Task: estimate the r2SCAN+rVV10 result for the reaction Ru(dmbd)(CO)3 → Ru(dmbd)(CO)2* + CO (Ru(dmbd)(CO)3 = tricarbonyl(2,3-dimethylbutadiene)ruthenium) on bare a-HfO₂ (1.19 nm² cell) (remark: not checked against measurements; one patch of a glass that a learned potential made).
Answer: ΔE_rxn (separated reactants → adsorbed products) -0.36 eV and E(separated products) − E(separated reactants) -0.28 eV